Relaxed structures from a DFT study of CHCHN adsorbed on Ni/Si-terminated NiSi(010) (axes b < a < c)

They can include metastable forms and reference structures, such as a clean host or a free molecule. Learned potentials proposed many of the starting structures, and made any amorphous part.

A slab (C2H2NNi40Si40), relaxed in rev-vdW-DF2 with the first 32 atoms held:
85
Lattice="11.2008 0 0 -5.6004 10.3126 0 0 0 22.5" pbc="T T F"
Ni 1.742 0.04 6
Ni 7.342 0.04 6
Si -0.473 0.931 6
Si 5.128 0.931 6
Ni 1.058 2.618 6
Ni 6.659 2.618 6
Si 3.273 3.509 6
Si 8.873 3.509 6
Ni 1.742 5.196 6
Ni 7.343 5.196 6
Si -0.473 6.087 6
Si 5.128 6.087 6
Ni 1.058 7.774 6
Ni 6.659 7.774 6
Si -2.328 8.666 6
Si 3.273 8.666 6
Si 2.328 1.647 7.682
Si 7.928 1.647 7.682
Ni -1.058 2.538 7.682
Ni 4.542 2.538 7.682
Si 0.473 4.225 7.682
Si 6.073 4.225 7.682
Ni -1.742 5.117 7.682
Ni 3.858 5.117 7.682
Si -3.273 6.803 7.682
Si 2.328 6.803 7.682
Ni -1.058 7.695 7.682
Ni 4.542 7.695 7.682
Si 0.473 9.382 7.682
Si 6.073 9.382 7.682
Ni -1.742 10.273 7.682
Ni 3.858 10.273 7.682
Ni 1.752 0.054 9.328
Si -0.439 0.96 9.308
Si 5.153 0.954 9.328
Si 8.863 3.553 9.346
Ni 1.051 7.768 9.322
Si 3.24 8.649 9.323
Si -2.355 8.656 9.326
Ni 7.341 0.049 9.351
Ni 1.069 2.644 9.352
Ni 6.641 2.644 9.358
Si 3.298 3.513 9.394
Ni 1.743 5.203 9.399
Ni 7.332 5.204 9.39
Si -0.481 6.072 9.368
Si 5.136 6.07 9.364
Ni 6.669 7.776 9.398
Ni -1.721 10.282 10.925
Ni 3.861 10.291 10.896
Si 2.322 1.614 11.035
Si 7.934 1.663 10.996
Ni -1.101 2.557 10.981
Si 0.428 4.225 11.032
Ni -1.078 7.699 10.984
Ni 4.554 7.702 10.976
Si 0.52 9.301 11.028
Si 6.017 9.43 10.985
Ni 4.49 2.482 11.131
Si 6.047 4.154 11.092
Ni -1.713 5.13 11.141
Ni 3.874 5.128 11.078
Si -3.232 6.797 11.084
Si 2.345 6.861 11.057
Ni 7.441 0.061 12.504
Ni 0.982 2.624 12.531
Ni 1.688 5.263 12.505
Ni 6.696 7.894 12.534
Ni 1.591 0.123 12.557
Ni 6.617 2.507 12.604
Si 3.084 3.502 12.642
Ni 7.342 5.197 12.574
Si 5.273 6.125 12.614
Si -2.36 8.863 12.632
Si 10.629 0.918 12.679
Si 8.736 3.403 12.681
Si -0.421 6.267 12.734
Si 3.351 8.703 12.669
Si 5.216 0.614 12.761
Ni 1.228 7.86 12.756
N -1.151 9.534 13.78
C -0.175 7.296 14.295
C -0.264 8.694 14.428
H 0.383 6.802 15.099
H 0.358 9.172 15.198

A slab (C2H2NNi40Si40), relaxed in rev-vdW-DF2 with the first 32 atoms held:
85
Lattice="11.2008 0 0 -5.6004 10.3126 0 0 0 22.5" pbc="T T F"
Ni 1.742 0.04 6
Ni 7.342 0.04 6
Si -0.473 0.931 6
Si 5.128 0.931 6
Ni 1.058 2.618 6
Ni 6.659 2.618 6
Si 3.273 3.509 6
Si 8.873 3.509 6
Ni 1.742 5.196 6
Ni 7.343 5.196 6
Si -0.473 6.087 6
Si 5.128 6.087 6
Ni 1.058 7.774 6
Ni 6.659 7.774 6
Si -2.328 8.666 6
Si 3.273 8.666 6
Si 2.328 1.647 7.682
Si 7.928 1.647 7.682
Ni -1.058 2.538 7.682
Ni 4.542 2.538 7.682
Si 0.473 4.225 7.682
Si 6.073 4.225 7.682
Ni -1.742 5.117 7.682
Ni 3.858 5.117 7.682
Si -3.273 6.803 7.682
Si 2.328 6.803 7.682
Ni -1.058 7.695 7.682
Ni 4.542 7.695 7.682
Si 0.473 9.382 7.682
Si 6.073 9.382 7.682
Ni -1.742 10.273 7.682
Ni 3.858 10.273 7.682
Si 5.159 0.876 9.336
Ni 6.666 2.616 9.321
Si 3.223 3.549 9.3
Si 8.855 3.522 9.338
Ni 7.358 5.23 9.334
Ni 1.052 7.777 9.344
Ni 1.748 0.047 9.364
Ni 7.357 0.033 9.374
Si -0.467 0.916 9.359
Ni 1.056 2.627 9.389
Ni 1.722 5.224 9.385
Si -0.5 6.107 9.369
Si 5.122 6.127 9.357
Ni 6.654 7.798 9.387
Si -2.32 8.687 9.373
Si 3.283 8.655 9.375
Ni 4.557 2.537 10.8
Si 6.077 4.25 10.933
Si 2.396 1.632 11.034
Si 7.925 1.661 11.041
Ni -1.073 2.52 10.986
Si 0.411 4.24 11.037
Si 0.491 9.342 11.041
Si 6.044 9.385 11.043
Ni -1.781 5.119 11.061
Ni 3.906 5.131 11.057
Si -3.293 6.78 11.074
Si 2.31 6.819 11.061
Ni -1.09 7.702 11.056
Ni 4.477 7.705 11.127
Ni -1.671 10.293 11.119
Ni 3.852 10.275 11.076
Ni 1.086 2.645 12.506
Ni 1.74 5.209 12.543
Ni 1.742 0.068 12.566
Ni 7.243 0.147 12.614
Ni 6.663 2.725 12.593
Si 3.237 3.49 12.557
Ni 1.031 7.806 12.623
Ni 6.63 7.791 12.562
Si -0.388 0.927 12.699
Si 8.889 3.453 12.675
Ni 7.312 5.146 12.654
Si -0.39 6.035 12.71
Si 5.149 6.052 12.745
Si -2.441 8.62 12.69
Si 3.111 8.718 12.739
Si 5.113 1.009 12.796
N 4.625 2.735 13.517
C 5.726 4.912 14.114
C 5.531 3.492 14.245
H 6.214 5.367 14.986
H 6.033 2.969 15.07

A slab (C2H2NNi40Si40), relaxed in rev-vdW-DF2 with the first 32 atoms held:
85
Lattice="11.2008 0 0 -5.6004 10.3126 0 0 0 22.5" pbc="T T F"
Ni 1.742 0.04 6
Ni 7.342 0.04 6
Si -0.473 0.931 6
Si 5.128 0.931 6
Ni 1.058 2.618 6
Ni 6.659 2.618 6
Si 3.273 3.509 6
Si 8.873 3.509 6
Ni 1.742 5.196 6
Ni 7.343 5.196 6
Si -0.473 6.087 6
Si 5.128 6.087 6
Ni 1.058 7.774 6
Ni 6.659 7.774 6
Si -2.328 8.666 6
Si 3.273 8.666 6
Si 2.328 1.647 7.682
Si 7.928 1.647 7.682
Ni -1.058 2.538 7.682
Ni 4.542 2.538 7.682
Si 0.473 4.225 7.682
Si 6.073 4.225 7.682
Ni -1.742 5.117 7.682
Ni 3.858 5.117 7.682
Si -3.273 6.803 7.682
Si 2.328 6.803 7.682
Ni -1.058 7.695 7.682
Ni 4.542 7.695 7.682
Si 0.473 9.382 7.682
Si 6.073 9.382 7.682
Ni -1.742 10.273 7.682
Ni 3.858 10.273 7.682
Si 5.159 0.942 9.334
Ni 1.042 2.628 9.337
Si 3.237 3.519 9.318
Si 5.134 6.107 9.334
Ni 1.042 7.777 9.338
Si -2.338 8.673 9.344
Si 3.254 8.688 9.345
Ni 1.734 0.055 9.38
Ni 7.358 0.061 9.366
Si -0.481 0.934 9.361
Ni 6.68 2.64 9.387
Si 8.89 3.52 9.368
Ni 1.722 5.199 9.371
Ni 7.358 5.198 9.356
Si -0.475 6.053 9.375
Ni 6.662 7.785 9.354
Si 2.347 1.696 11.028
Ni -1.072 2.52 11.05
Ni 4.519 2.558 10.956
Si 6.003 4.275 10.991
Ni 3.84 5.141 10.976
Si -3.232 6.766 11.018
Si 2.308 6.813 11.025
Ni -1.055 7.673 10.995
Ni 4.499 7.712 10.999
Si 0.457 9.37 11.018
Si 6.034 9.373 11.029
Ni -1.714 10.288 10.981
Si 7.954 1.655 11.074
Si 0.516 4.142 11.112
Ni -1.701 5.07 11.126
Ni 3.876 10.293 11.099
Ni 1.807 0.034 12.442
Ni 6.589 2.7 12.482
Ni 7.24 5.262 12.54
Ni 6.659 7.782 12.514
Ni 7.309 0.07 12.566
Si 5.196 0.931 12.607
Ni 1.793 5.246 12.6
Ni 1.046 7.82 12.584
Si -2.391 8.611 12.618
Si -0.326 0.916 12.688
Ni 1.185 2.625 12.728
Si 3.274 3.506 12.668
Si -0.346 6.07 12.655
Si 5.109 6.099 12.676
Si 3.17 8.634 12.669
Si 8.722 3.535 12.764
C -0.031 1.774 14.293
N -1.817 3.456 14.319
C -0.821 2.831 14.86
H 0.646 1.282 15
H -0.542 3.131 15.887

A slab (C2H2NNi40Si40), relaxed in rev-vdW-DF2 with the first 32 atoms held:
85
Lattice="11.2008 0 0 -5.6004 10.3126 0 0 0 22.5" pbc="T T F"
Ni 1.742 0.04 6
Ni 7.342 0.04 6
Si -0.473 0.931 6
Si 5.128 0.931 6
Ni 1.058 2.618 6
Ni 6.659 2.618 6
Si 3.273 3.509 6
Si 8.873 3.509 6
Ni 1.742 5.196 6
Ni 7.343 5.196 6
Si -0.473 6.087 6
Si 5.128 6.087 6
Ni 1.058 7.774 6
Ni 6.659 7.774 6
Si -2.328 8.666 6
Si 3.273 8.666 6
Si 2.328 1.647 7.682
Si 7.928 1.647 7.682
Ni -1.058 2.538 7.682
Ni 4.542 2.538 7.682
Si 0.473 4.225 7.682
Si 6.073 4.225 7.682
Ni -1.742 5.117 7.682
Ni 3.858 5.117 7.682
Si -3.273 6.803 7.682
Si 2.328 6.803 7.682
Ni -1.058 7.695 7.682
Ni 4.542 7.695 7.682
Si 0.473 9.382 7.682
Si 6.073 9.382 7.682
Ni -1.742 10.273 7.682
Ni 3.858 10.273 7.682
Ni 7.35 0.057 9.349
Ni 1.049 2.615 9.331
Si 8.859 3.505 9.347
Si -0.437 6.077 9.321
Ni 1.067 7.784 9.336
Si -2.348 8.688 9.331
Si 3.258 8.678 9.345
Ni 1.725 0.049 9.379
Si -0.507 0.933 9.373
Si 5.134 0.94 9.354
Ni 6.65 2.635 9.378
Si 3.27 3.519 9.352
Ni 1.756 5.209 9.376
Ni 7.353 5.217 9.35
Si 5.126 6.097 9.364
Ni 6.658 7.79 9.402
Ni -1.043 7.689 10.92
Si 2.336 1.652 11.022
Ni -1.094 2.524 11.036
Ni 4.518 2.566 11.038
Si 0.491 4.151 11.011
Si 6.055 4.27 11.013
Ni -1.712 5.117 10.991
Ni 4.49 7.698 11.033
Si 0.504 9.363 11.002
Si 6.004 9.399 11.042
Si 7.911 1.627 11.07
Ni 3.87 5.139 11.074
Si -3.197 6.824 11.054
Si 2.262 6.837 11.11
Ni -1.686 10.274 11.059
Ni 3.804 10.263 11.089
Ni 1.737 0.077 12.527
Ni 6.645 2.702 12.525
Ni 6.699 7.837 12.524
Ni 1.06 2.621 12.593
Ni 1.751 5.188 12.571
Ni 7.355 5.25 12.563
Si -0.352 5.926 12.599
Ni 7.328 0.036 12.7
Si -0.395 0.884 12.716
Si 5.096 1.001 12.69
Si 3.187 3.46 12.719
Si 8.804 3.509 12.674
Si 5.227 6.117 12.684
Si 3.184 8.593 12.706
Si -2.342 8.705 12.687
Ni 0.882 7.836 12.768
C -0.995 8.266 13.944
N 5.827 0.124 13.988
C 0.032 9.141 14.386
H -1.191 7.426 14.624
H 0.658 8.818 15.231
